Q: What does rev-vdW-DF2 give for Ta(CH2)(CH3)* on Si-terminated TaSi2(10-12)?
A: The shortest interfacial Ta–Si bond, adsorbate Ta to surface Si is 2.50 Å, the minimum Ta-Ta bond length between adsorbate and surface is 3.12 Å, the shortest interfacial C–Si bond, adsorbate C to surface Si is 1.90 Å, the shortest interfacial C–Ta bond, adsorbate C to surface Ta is 2.42 Å, the largest Ta-C bond length inside the adsorbate is 2.31 Å and the internal Ta-H bond length of the adsorbate is 2.24 Å.